DFT results

With ωB97X-D3(BJ), we obtain for gaseous CoH (name: cobalt monohydride) a cobalt–hydrogen distance of 1.533 Å.